r²SCAN+D3(BJ)-ATM predicts that a (110)-oriented surface of CaMgLa2 (No. 123) (5.7 Å thick) has a surface energy of 0.73 J/m^2.

HSE predicts that the (100) surface of Pd3Zn2O8 (C2/m) (9.4 Å film) has a surface energy of 0.34 J/m^2.

HISS gives a (101)-oriented surface of Rh4Pt5Zn (No. 123) (5.4 Å thick) (remark: doubtful: it includes the strain energy of another functional's geometry) a surface energy of 2.06 J/m^2.

vdW-DF-cx gives a (110)-oriented surface of ScNbRuRh (No. 216) (13.4 Å thick) (remark: doubtful: it includes the strain energy of another functional's geometry) a surface energy of 2.11 J/m^2.

PET-OMat-S (machine-learned potential) gives a (010)-oriented surface of BaO3 (No. 41) (10.7 Å thick) a surface energy of 0.36 J/m^2.

DFT-LDA gives the (11-20) surface of LiSrZnF6 (P312) (7.7 Å film) (remark: doubtful: it includes the strain energy of another functional's geometry) a surface energy of 0.66 J/m^2.

PET-MAD-S 1.6 (machine-learned potential) gives a (001)-oriented surface of Zr2TaGe6 (No. 21) (6.9 Å thick) a surface energy of 1.47 J/m^2.

HSE predicts that a (11-20)-oriented surface of Co2AgCu (No. 160) (3.9 Å thick) (remark: doubtful: it includes the strain energy of another functional's geometry) has a surface energy of 1.25 J/m^2.

GGA-PBEsol gives the (100) surface of Zr6MoRh (I4/mmm) (4.6 Å film) a surface energy of 1.67 J/m^2.

HSE gives a (10-10)-oriented surface of Fr2ThI6 (No. 164) (7.3 Å thick) a surface energy of 0.05 J/m^2.

GGA-PBEsol predicts that a (010)-oriented surface of Sr2Ni2Sn2N (No. 12) (8.3 Å thick) has a surface energy of 1.11 J/m^2.

HSE gives a (10-10)-oriented surface of MgLaIr2Ge2 (No. 164) (7.5 Å thick) (remark: doubtful: it includes the strain energy of another functional's geometry) a surface energy of 1.65 J/m^2.

r²SCAN predicts that a (100)-oriented surface of Hf2Zr3Rh3 (No. 71) (6.8 Å thick) (remark: doubtful: it includes the strain energy of another functional's geometry) has a surface energy of 2.14 J/m^2.

r²SCAN predicts that a (10-10)-oriented surface of MgCd2Se3 (No. 164) (10.3 Å thick) has a surface energy of 0.77 J/m^2.

PET-OMAD-S (machine-learned potential) gives a (100)-oriented surface of ZrTiN (No. 59) (9.5 Å thick) a surface energy of 2.47 J/m^2.

rMS-RPBEl gives the (100) surface of TaPd3 (Pmmn) (9.1 Å film) (remark: doubtful: it includes the strain energy of another functional's geometry) a surface energy of 1.85 J/m^2.